DFT results

Task: estimate the HSE06 on r²SCAN+rVV10 geometries result for lanthanum-doped GaN, hexagonal BN-like polymorph with planarity enforced, 33.3% cation-site doping (stress-free, Ga32La16N48 SQS supercell, one configuration) (remark: this method missed its lab check).
Answer: computed band gap (counting any defect levels) 2.01 eV

Task: estimate the HSE06 on r²SCAN+rVV10 geometries result for sphalerite-type Ga0.75Sc0.25N with La occupying 4.17% of the cation sublattice (stress-free, Ga34Sc12La2N48 SQS supercell, one configuration) (remark: this method missed its lab check).
Answer: computed band gap (counting any defect levels) 3.18 eV